An O atom (bonded to 1 In, 1 Ga and 1 Zn at 1.81 to 2.16 Å) in a-InGaZnO4 (cooling rate 3 K/ps) (defect-free, quenched sample 3) was studied in DFT (r2SCAN) (remark: such values missed their lab check; a learned potential made the glass), where its ¹⁷O quadrupole coupling constant (C_Q) equals 5.43 MHz and its quadrupole asymmetry parameter η equals 0.75.
Within HSE06 on r²SCAN geometries, an O atom (bonded to 1 Ga and 2 Zn; 3.06 Å from the defect) at an O vacancy (charge 0; the missing O was bonded to 1 Ga and 2 Zn; nearest metals Ga at 1.6 Å, Zn at 1.7 Å, Zn at 2.4 Å, Zn at 2.8 Å and Zn at 2.8 Å) in amorphous oxide of Ga and Zn in the atomic ratio 1:5 (remark: such values missed their lab check; a learned potential made the glass; the sign means little, as η is near 1) is found to have a ¹⁷O quadrupole coupling constant (C_Q) of -3.56 MHz.
An O atom (bonded to 1 In and 2 Ga; 2.79 Å from the defect) at an O vacancy (charge +2; the missing O was bonded to 1 In and 2 Ga; nearest metals In at 2.2 Å, Ga at 2.7 Å, Ga at 2.8 Å, In at 3.3 Å and Ga at 3.5 Å) in amorphous InGaZnO_x (In/Ga/Zn molar ratio 1/4/1) was studied in DFT (r2SCAN) (remark: such values missed their lab check; a learned potential made the glass; the sign means little, as η is near 1), where its ¹⁷O quadrupole coupling constant (C_Q) equals -5.03 MHz and its quadrupole asymmetry parameter η equals 0.97.
Within HSE06 on r²SCAN geometries, an O atom (bonded to 1 In, 1 Ga and 2 Zn; 2.31 Å from the defect) at an O vacancy (charge +2; the missing O was bonded to 2 In, 1 Ga and 1 Zn; nearest metals In at 2.0 Å, Zn at 2.2 Å, Ga at 2.3 Å, In at 2.7 Å and Zn at 3.3 Å) in amorphous In-Ga-Zn oxide (In:Ga:Zn = 1:3:6) (remark: such values missed their lab check; a learned potential made the glass; includes a lasting rearrangement of the glass) is found to have a ¹⁷O quadrupole coupling constant (C_Q) of -1.55 MHz.
Within HSE06 on r²SCAN geometries, an O atom (bonded to 3 In and 1 Zn; 2.60 Å from the defect) at an O vacancy holding one H (charge -1; as H on metal; the missing O was bonded to 3 In and 1 Ga; nearest metals Ga at 1.6 Å, In at 2.2 Å, In at 2.4 Å, In at 2.5 Å and Ga at 3.4 Å) in amorphous InGaZnO_x (In/Ga/Zn molar ratio 2/1/2) (remark: such values missed their lab check; a learned potential made the glass; the structure isn't a minimum in HSE06; it may ionize in a larger cell; metals trap two of the electrons, and in HSE06 such forms are almost never as stable as charge +1) is found to have a ¹⁷O quadrupole coupling constant (C_Q) of -1.75 MHz.
An O atom (bonded to 1 In and 3 Zn; 3.27 Å from the defect) at an O vacancy (charge +2; the missing O was bonded to 3 In and 1 Zn; nearest metals Zn at 1.7 Å, In at 2.6 Å, In at 2.7 Å, In at 2.8 Å and Zn at 3.2 Å) in amorphous oxide of In and Zn in the atomic ratio 1:3 was studied in LAK on r²SCAN geometries (remark: such values missed their lab check; a learned potential made the glass; includes a lasting rearrangement of the glass), where its ¹⁷O quadrupole coupling constant (C_Q) equals -2.34 MHz.
An O atom (bonded to 3 In; 2.59 Å from the defect) at an O vacancy holding one H (charge +1; as H on metal; the missing O was bonded to 4 In; nearest metals In at 2.0 Å, In at 2.1 Å, In at 2.4 Å, In at 2.4 Å and In at 3.7 Å) in amorphous In2O3 (a-In2O3) was studied in HSE06 on r²SCAN geometries (remark: such values missed their lab check; a learned potential made the glass), where its ¹⁷O quadrupole coupling constant (C_Q) equals 6.06 MHz.
Within LAK on r²SCAN geometries, an O atom (bonded to 2 Ga and 1 Zn; 2.68 Å from the defect) at an O vacancy holding one H (charge +1; as H on metal; the missing O was bonded to 1 In and 2 Ga; nearest metals Ga at 1.9 Å, Ga at 1.9 Å, In at 2.7 Å, Zn at 3.4 Å and In at 3.5 Å) in amorphous InGaZnO_x (In/Ga/Zn molar ratio 1/3/2) (remark: such values missed their lab check; a learned potential made the glass) is found to have a ¹⁷O quadrupole coupling constant (C_Q) of 4.17 MHz.
Within HSE06 on r²SCAN geometries, an O atom (neighbours Ga at 1.85 Å (which has 3 O), Ga at 1.88 Å (4 O), Zn at 1.92 Å (3 O); 2.8 Å from the defect) at an O vacancy (charge 0; the missing O was bonded to 2 Ga and 2 Zn; nearest metals Zn at 1.7 Å, Ga at 1.8 Å, Ga at 1.8 Å, Zn at 2.6 Å and Zn at 3.1 Å) in amorphous oxide of Ga and Zn in the atomic ratio 1:1 (remark: such values missed their lab check; a learned potential made the glass) is found to have a ¹⁷O quadrupole coupling constant (C_Q) of 6.54 MHz and a quadrupole asymmetry parameter η of 0.47.
Within LAK on r²SCAN geometries, an O atom (bonded to 1 Ga and 2 Zn; to 1 In, 1 Ga and 2 Zn without the defect; 2.88 Å from the defect) at an O vacancy holding one H (charge -1; as H on metal; the missing O was bonded to 2 In and 2 Zn; nearest metals In at 1.7 Å, Zn at 1.9 Å, Zn at 2.0 Å, Zn at 2.6 Å and Zn at 3.3 Å) in amorphous InGaZnO_x (In/Ga/Zn molar ratio 1/1/2) (remark: such values missed their lab check; a learned potential made the glass; it may ionize in a larger cell; metals trap two of the electrons, and in HSE06 such forms are almost never as stable as charge +1; includes a lasting rearrangement of the glass) is found to have a ¹⁷O quadrupole coupling constant (C_Q) of -3.67 MHz.
Within HSE06 on r²SCAN geometries, an O atom (bonded to 1 In and 3 Zn at 1.94 to 2.17 Å) in amorphous In-Zn oxide (In:Zn = 1:1) (defect-free, quenched sample 4) (remark: such values missed their lab check; a learned potential made the glass) is found to have a ¹⁷O quadrupole coupling constant (C_Q) of 3.78 MHz.
Within HSE06 on r²SCAN geometries, an O atom (bonded to 2 Ga and 1 Zn; 2.63 Å from the defect) at an O vacancy holding one H (charge -1; as H on metal; the missing O was bonded to 3 Ga; nearest metals Ga at 1.8 Å, Ga at 2.4 Å, Ga at 2.5 Å, Ga at 2.6 Å and Zn at 3.0 Å) in amorphous Ga-Zn oxide (Ga:Zn = 2:1) (remark: such values missed their lab check; a learned potential made the glass; metals trap two of the electrons, and in HSE06 such forms are almost never as stable as charge +1) is found to have a ¹⁷O quadrupole coupling constant (C_Q) of 4.97 MHz.